{"formula": "Mg2Pt5Cu", "sg": "I4/mmm", "xc": "r2SCAN meta-GGA", "D(E_F) [per eV per atom]": 0.56}
{"formula": "Ag2PbGaF8", "sg": "P2/m", "xc": "HSE06 hybrid DFT", "theoretical E_g^dir [eV]": 1.03, "theoretical band gap in the presence of spin-orbit coupling [eV]": 0.98}
{"formula": "Na3Ba3AsP2", "sg": "P-62m", "xc": "r2SCAN+rVV10", "formation energy relative to the convex hull [meV/atom]": 0.0, "E_coh per atom [eV per atom]": 3.27, "D_calc [g/cm3]": 3.99}
{"formula": "Na2MgI2Br2", "sg": "Cmmm", "xc": "r2SCAN+rVV10", "theoretical E_g^dir [eV]": 4.32, "theoretical band gap in the presence of spin-orbit coupling [eV]": 4.12}
{"formula": "C16H20Gd2O20S2", "sg": "P-1", "xc": "r2SCAN+rVV10", "electron effective mass for density of states calculations [mₑ]": 13, "effective density of states in the conduction band at room temperature [cm⁻³]": 1.2e+21, "gap to the next-higher conduction band in the same spin channel [eV]": 0.26, "opposite-spin CB edge relative to the overall CB minimum [eV]": 0.02, "hole effective mass [mₑ]": 5.8, "DOS effective mass m*_DOS (holes) [mₑ]": 5.7}
{"formula": "SrMgAg4Al2", "sg": "R-3m", "xc": "r2SCAN meta-GGA", "width of the energy range where the principal components of Re ε differ in sign [eV]": 0.00, "average imaginary part of the interband relative permittivity (800–2500 nm)": 29}
{"formula": "CaIrPtGa2", "sg": "P4/nmm", "xc": "r2SCAN meta-GGA", "per-atom electron population of the occupied Ga(4p) states": 2.3, "Ga 4p-band center vs. E_F (occupied states) [eV]": -3.67}
{"formula": "2H-CaGe2", "xc": "r2SCAN meta-GGA", "per-atom electron population of the occupied Ge(4s) states": 1.5, "Ge 4s-band center vs. E_F (occupied states) [eV]": -9.38, "per-atom electron population of the occupied Ge(4p) states": 3.1, "Ge 4p-band center vs. E_F (occupied states) [eV]": -3.74}
{"formula": "Hf4SnSiC2", "sg": "P-6m2", "xc": "r2SCAN meta-GGA", "average imaginary part of the interband relative permittivity (800–2500 nm)": 26}
{"formula": "Sr2La2CuTi3O12", "sg": "P4/mmm", "xc": "r2SCAN meta-GGA", "compression modulus [GPa]": 135}
{"formula": "BaCeO3", "sg": "Imma", "xc": "r2SCAN meta-GGA", "elastic stiffness C44 [GPa]": 47.8, "elastic stiffness C55 [GPa]": 45.9, "elastic stiffness C66 [GPa]": 37.8}
{"formula": "Rb2LiAlH6", "sg": "P-3m1", "xc": "r2SCAN meta-GGA", "mean net atomic charge of Rb from Bader analysis [e]": 0.81, "mean net atomic charge of Li from Bader analysis [e]": 0.87, "mean net atomic charge of Al from Bader analysis [e]": 2.34, "mean net atomic charge of H from Bader analysis [e]": -0.81}
{"formula": "Ag5Zn6Al", "sg": "Immm", "xc": "r2SCAN meta-GGA", "product of resistivity and electron mean free path along the least favourable axis [×10⁻¹⁶ Ω m²]": 11.4}
{"formula": "MgCu4As2", "sg": "P4_2/mnm", "xc": "r2SCAN meta-GGA", "plasma frequency [eV]": 3.20, "rms band velocity at the Fermi level [×10⁵ m/s]": 6.02, "figure of merit ρ_0λ [×10⁻¹⁶ Ω m²]": 30.3, "minimum plasma frequency [eV]": 2.56, "maximum plasma frequency [eV]": 4.20, "ρλ product along the best axis [×10⁻¹⁶ Ω m²]": 17.8}
{"formula": "Ba2La2Sb2O", "sg": "I4/mmm", "xc": "r2SCAN+rVV10", "interband ε_2 at 3 eV": 7.8, "interband ε_2 at 5 eV": 6.5}
{"formula": "Mg2Pd3P", "sg": "R-3m", "xc": "r2SCAN meta-GGA", "theoretical energy gap [eV]": 0.00}
{"formula": "Sr2Pt8Ge", "sg": "Amm2", "xc": "r2SCAN meta-GGA", "strontium electric field gradient (V_zz) [×10²¹ V/m²]": 2.77, "Sr quadrupolar asymmetry parameter η_Q": 0.66, "magnitude of C_Q(Sr) [MHz]": 20.4, "highest nuclear quadrupole resonance frequency of strontium [MHz]": 3.28, "germanium electric field gradient (V_zz) [×10²¹ V/m²]": -8.47, "Ge quadrupolar asymmetry parameter η_Q": 0.55}
{"formula": "YZr2Zn2", "sg": "Cmcm", "xc": "r2SCAN meta-GGA", "reflectance at a wavelength of 450 nm [%]": 54, "reflectance at a wavelength of 550 nm [%]": 55, "reflectance at a wavelength of 633 nm [%]": 54, "reflectance at a wavelength of 650 nm [%]": 54}
{"formula": "C10H10Br2CdN2S2", "sg": "Fdd2", "xc": "HSE06 hybrid DFT", "theoretical E_g^dir [eV]": 3.60, "theoretical band gap in the presence of spin-orbit coupling [eV]": 3.55}
{"formula": "Hf(AsO4)F", "sg": "C2/m", "xc": "r2SCAN meta-GGA", "modulus of rigidity [GPa]": 58.3, "Young's modulus E [GPa]": 152, "Poisson ratio (ν)": 0.30, "D_calc [g/cm3]": 6.24, "bulk modulus −V(∂P/∂V) [GPa]": 125, "universal elastic anisotropy (A_U)": 1.5}
{"formula": "C14H10Cl2Cu2N4", "sg": "P2_1/c", "xc": "r2SCAN+rVV10", "elastic stiffness C11 [GPa]": 20.2, "elastic stiffness C12 [GPa]": 11.2, "elastic stiffness C13 [GPa]": 12.7, "elastic stiffness C22 [GPa]": 21.2, "elastic stiffness C23 [GPa]": 17.3, "elastic stiffness C33 [GPa]": 29.2}
{"formula": "Sr2HfPt4Ga3", "sg": "P-4m2", "xc": "r2SCAN meta-GGA", "width of the energy range where the principal components of Re ε differ in sign [eV]": 0.00, "average imaginary part of the interband relative permittivity (800–2500 nm)": 37}
{"formula": "K2Ti2O5", "sg": "C2/m", "xc": "r2SCAN+SOC", "valence-band spin splitting [meV]": 0.00, "valence-band spin-splitting coefficient α [eV Å]": 0.00, "conduction-band spin splitting Δ_c [meV]": 0.00, "spin-splitting parameter α of the conduction band [eV Å]": 0.00}
{"formula": "SrCaRhSi", "sg": "R3m", "xc": "r2SCAN+rVV10", "L* (CIELAB colour)": 78, "a* coordinate in CIELAB color space": 15, "b* value": 7, "CIELAB chroma C*": 16}